Simulation summary

DFT-r2SCAN predicts that orthorhombic Nb₂Ba₂O₅ in Cmcm has a mass density of 6.55 g/cm³, an energy relative to competing phases of 46 meV per atom, an atomization energy per atom of 6.32 eV atom⁻¹ and a DOS at EF of 0.26 per eV per atom.